formula	symmetry	case	theory	remark	result
K3MoO3(PO4)	C2/m	-	DFT (r2SCAN)	with a line 97% as strong at 270 cm⁻¹	strongest Raman line between 120 and 400 cm⁻¹ 362 cm⁻¹
Bi1 N1 Sr3	No. 221	-	r2SCAN+rVV10	-	volume 28.1 Å³ per atom
YGe2	Cmmm	-	DFT (r2SCAN)	-	density 6.07 g/cm³; energy above competing phases 75 meV/atom; cohesive energy 4.57 eV/atom; states at Fermi level 0.28 per eV per atom
LiSr2CuH6	Pm-3m	-	hybrid DFT (HSE06)	-	theoretical band gap 1.32 eV
N1 Nb1 O7 W1	No. 44	-	DFT (r2SCAN)	-	energy of formation -1.82 eV per atom
Ge2 Re1 Sc1	No. 55	-	DFT (r2SCAN)	-	energy of formation -0.51 eV per atom
Al1 O6 Sr1 Tc1	No. 149	-	r2SCAN, of the electrons alone, at long wavelengths	-	refractive index 2.113; birefringence 0.260
As1 Mo6 Ru1	No. 200	-	DFT (r2SCAN)	-	net moment 0.00 μB per atom
I4 Pb1 Sn1	No. 12	-	HSE06+D3	-	theoretical least direct gap 2.47 eV; theoretical band gap with spin-orbit coupling 1.91 eV; density 5.79 g/cm³; energy above competing phases 7 meV/atom
BaMgBiCl	P4/nmm	-	r2SCAN+rVV10	-	density 5.43 g/cm³; energy above competing phases -3 meV/atom; cohesive energy 3.61 eV/atom
Ag1 Yb1	No. 221	-	PBEsol, quasi-harmonic to first order	-	mean linear thermal expansion at 300 K by PBEsol 18.1 10⁻⁶/K; mean Grüneisen parameter at 300 K by PBEsol 1.61; thermal pressure coefficient at 300 K by PBEsol 2.99 MPa/K
Ca1 Cu1 F1 Te1	No. 129	-	r2SCAN+rVV10	-	volume 18.5 Å³ per atom
Co1 Hf1 Sn1	No. 189	-	DFT (r2SCAN)	-	net moment 0.00 μB per atom
caesium hexafluoronickelate(IV)	No. 225	-	self-consistent phonons (a learned potential corrected by PBEsol, on DFT's structure as the potential relaxed it when warm)	-	volume at 300 K by SCPH in a potential corrected to PBEsol 20.22 Å³ per atom; anharmonicity σ at 300 K by SCPH as relaxed by a learned potential corrected to PBEsol 0.25
Ca1 S4 Sn3	No. 36	-	r2SCAN+rVV10	-	net moment 0.00 μB per atom
K4Po3	P63/mmc	-	hybrid DFT (HSE06)	-	theoretical least direct gap 1.36 eV
Rb1 Sb1 Te2	No. 166	-	derived from perturbation theory for the dielectric response (r2SCAN)	-	largest principal refractive index 3.78; mean Born charge of Sb 5.28 e
In2 La5 Y1	No. 139	-	DFT (PBEsol)	-	energy of formation -0.32 eV per atom
SrPb3Ti4O12	I4mm	temperature: 300, bands: hse06, carriers: holes, doping: 19	r2SCAN's bands fitted to HSE06's (with spin-orbit coupling)	-	band gap of the bands used, in HSE06 with spin-orbit coupling 3.17 eV
In3 Th5	No. 193	-	DFT (r2SCAN)	-	volume 31.2 Å³ per atom
C1 In1 Ti2	No. 194	-	DFT (PBEsol)	-	logarithmic mean energy of the phonons that couple 30.7 meV; product of λ and the phonons' mean square energy 206 meV²
thallium calcium chloride	No. 62	-	r2SCAN+rVV10, at 0 K, by one route	-	spontaneous polarisation 0.0 μC/cm²
O6 Sc1 Y3	No. 206	-	DFT (r2SCAN)	-	net moment 0.00 μB per atom
Ge1 Mg2 Rh4 Tl1	No. 123	-	DFT (r2SCAN)	-	energy of formation -0.48 eV per atom